Simulation summary

triclinic Al15V3W22O96 (space group #1) by r2SCAN meta-GGA -> total magnetic moment per atom 0.00 Bohr magnetons per atom
monoclinic Y9CN5F6 (space group #8) by r2SCAN meta-GGA -> total magnetic moment per atom 0.00 Bohr magnetons per atom
cubic Na3NiHfV3O12 (space group #206) by r2SCAN meta-GGA (remark: the magnetic order is undecided) -> total magnetic moment per atom 0.10 Bohr magnetons per atom
monoclinic Ni25RhPd5AuGe30BAs (space group #6) by r2SCAN meta-GGA -> total magnetic moment per atom 0.00 Bohr magnetons per atom
FeGa7(BAs4O16)(AsO4)5 (space group P1) by r2SCAN+U (remark: the magnetic order is undecided) -> total magnetic moment per atom 0.09 Bohr magnetons per atom
tetragonal Pd4Sb (space group #87) by r2SCAN meta-GGA -> total magnetic moment per atom 0.00 Bohr magnetons per atom
Ba4ErRu3O12 (space group C2/m) by r2SCAN meta-GGA (remark: 4f moments left out; the magnetic order is undecided) -> total magnetic moment per atom 0.00 Bohr magnetons per atom
α′-Ga2S3 (space group #9) by HSE06 hybrid DFT -> total magnetic moment per atom 0.00 Bohr magnetons per atom
tetragonal Ti7Pd11In2 (space group #139) by r2SCAN meta-GGA (remark: the magnetic order is undecided) -> total magnetic moment per atom 0.00 Bohr magnetons per atom
trigonal NaHf2NS2 (space group #164) by r2SCAN meta-GGA -> total magnetic moment per atom 0.00 Bohr magnetons per atom
monoclinic Zn2Au3TaO6 (space group #12) by r2SCAN meta-GGA -> total magnetic moment per atom 0.00 Bohr magnetons per atom
tetragonal HfO2 (space group #137) by HSE06 hybrid DFT -> total magnetic moment per atom 0.00 Bohr magnetons per atom
rhombohedral MgHg2 (space group #160) by vdW-DF-cx -> total magnetic moment per atom 0.00 Bohr magnetons per atom
chalcopyrite CuInSe2 (space group I-42d) by r2SCAN meta-GGA -> total magnetic moment per atom 0.00 Bohr magnetons per atom
MgZn7O8 (space group P3m1) by HSE06 hybrid DFT -> total magnetic moment per atom 0.00 Bohr magnetons per atom
tetragonal Ag7BeCdIn23As16Se16 (space group #111) by HSEsol -> total magnetic moment per atom 0.00 Bohr magnetons per atom
orthorhombic Rh5In4Al (space group #65) by r2SCAN+rVV10 -> total magnetic moment per atom 0.00 Bohr magnetons per atom
BaB6C15N3 (space group R32) by r2SCAN meta-GGA -> total magnetic moment per atom 0.00 Bohr magnetons per atom
rhombohedral Tb2MgNi9Ga3B3 (space group #166) by r2SCAN meta-GGA (remark: 4f moments left out) -> total magnetic moment per atom 0.00 Bohr magnetons per atom
monoclinic Zn3Mo2O9 (space group #11) by r2SCAN meta-GGA -> total magnetic moment per atom 0.00 Bohr magnetons per atom
LaSc8Mg23 (space group P4/mmm) by r2SCAN meta-GGA -> total magnetic moment per atom 0.00 Bohr magnetons per atom
tetragonal BaCuO2 (space group #131) by r2SCAN+U -> total magnetic moment per atom 0.00 Bohr magnetons per atom
Be13Sb (space group Fm-3c) by r2SCAN meta-GGA -> total magnetic moment per atom 0.00 Bohr magnetons per atom
tetragonal SrSnAs (space group #129) by r2SCAN+rVV10 -> total magnetic moment per atom 0.00 Bohr magnetons per atom
rhombohedral Ba3Bi2O8 (space group #166) by DFT (PBEsol) -> total magnetic moment per atom 0.00 Bohr magnetons per atom
trigonal CaZrBi2 (space group #164) by r2SCAN+rVV10 -> total magnetic moment per atom 0.00 Bohr magnetons per atom
orthorhombic Y4SiN4 (space group #63) by r2SCAN meta-GGA (remark: the magnetic order is undecided) -> total magnetic moment per atom 0.03 Bohr magnetons per atom
tetragonal Hf2Te (space group #129) by r2SCAN+D3 -> total magnetic moment per atom 0.00 Bohr magnetons per atom
orthorhombic PdO2 (space group #62) by r2SCAN meta-GGA -> total magnetic moment per atom 0.00 Bohr magnetons per atom
monoclinic Sc9Hf11C4N16 (space group #12) by r2SCAN meta-GGA -> total magnetic moment per atom 0.00 Bohr magnetons per atom
rhombohedral Pr3P2 (space group #166) by r2SCAN+rVV10 (remark: 4f moments left out) -> total magnetic moment per atom 0.00 Bohr magnetons per atom
orthorhombic Ca2Th2C5 (space group #55) by r2SCAN meta-GGA -> total magnetic moment per atom 0.00 Bohr magnetons per atom